Computed values

| formula | space group | case | functional | result |
|---|---|---|---|---|
| CuRuO<sub>4</sub> (copper ruthenium oxide) | Cmmm | - | r2SCAN | formation energy -0.86 eV/atom |
| Tl<sub>2</sub>BiSbTe<sub>4</sub> | P2/m | - | r2SCAN+rVV10 | formation energy -0.29 eV/atom |
| K<sub>3</sub>FeO<sub>3</sub> (potassium iron oxide) | C2/m | - | r2SCAN+U | shear modulus 19 GPa; Young's modulus 49 GPa |
| V<sub>2</sub>RhC (vanadium rhodium carbide) | P6<sub>3</sub>/mmc | (0001) facet | r2SCAN | surface energy 2.38 J/m2 |